Computed values

Zn substituting for Sn next to a S vacancy in free-standing monolayer 1T-SnS$_2$ was studied in DFT-HSE06, where its stable defect charge q (E$_F$ = midgap) equals 0.00 e, its highest stable charge state equals 2 e and its q$_{min}$ (stable charge states) equals 0.00 e.
Within r2SCAN+rVV10, interstitial Zr inside the layer in free-standing monolayer ZrNCl (β) (remark: a further charge may be stable) is found to have a stable defect charge q (E$_F$ = midgap) of 2 e.
an adatom of Al on the S face on free-standing monolayer MoSSe (Janus 2H) was studied in rev-vdW-DF2, where its stable defect charge q (E$_F$ = midgap) equals 1 e.
Nb on Mo's site beside F on S's site in free-standing monolayer 2H-MoS$_2$ was studied in r2SCAN+rVV10, where its stable defect charge q (E$_F$ = midgap) equals 0.00 e.